BiNb3O10 (P-1) by r2SCAN → bulk modulus 114 GPa
cubic MnIr4Ga3 (Im-3m) by r2SCAN → bulk modulus 242 GPa
Sm2ReBC (Pnma) by r2SCAN → bulk modulus 98 GPa
Fe8Ga (R-3) by r2SCAN → bulk modulus 166 GPa